wurtzite AlN [P63mc], vanadium (V, which isn't a vacancy) on Al's site, charge +1, spin 1/2, about Cs symmetry, nucleus: Al with 4 N at 1.87 to 1.92 Å, 3.14 Å from the atom with the most spin, mean of 2 alike | DD-PBE0 on HSE06 geometries (remark: sensitive to the k-mesh; the isotropic part lacks core polarization) | isotropic ²⁷Al hyperfine coupling a: 11.1 MHz | axial ²⁷Al hyperfine coupling b (A∥ = a + 2b): 1.17 MHz